{"compound": "Ir_Al at the IrAl(110)/α-quartz SiO2(0001) coincidence interface with O-terminated SiO2", "system": "antisite at an Al site, 1.0 Å from the interface plane, 1.27 nm² of interface per antisite, matching 10:6 surface unit cells, rotated 0°, SiO2 at 1.4% and -0.6% strain", "method": "r2SCAN", "remark": "not checked against measurements; an idealized interface, with no sites tried inside the SiO2; the partner has distorted; the host has moments that may be an artifact", "E_seg vs. substitutional solute in bulk IrAl (E_seg < 0: segregation favored) [eV]": -0.18}
{"compound": "W substituting for Ir at the Σ3 (111)[1-10] symmetric tilt grain boundary in IrAl with the CsCl structure", "system": "one impurity atom per 0.62 nm²", "method": "PBEsol", "remark": "not checked against measurements", "energy change on moving the solute from a substitutional site in bulk IrAl to the most stable segregation site [eV]": 0.43}
{"compound": "P substituting for Al at the coincidence interface of IrAl(110) with Ta-terminated WC-type TaN(0001)", "system": "substituting on the most open Al site, one solute atom per 1.14 nm², matched at 9:16 surface cells, rotated by 5.9°, TaN strained by -0.4% and -4.2%", "method": "r2SCAN", "remark": "not checked against measurements; an idealized interface, with no sites tried inside the TaN", "E_seg vs. substitutional solute in bulk IrAl (E_seg < 0: segregation favored) [eV]": -1.91}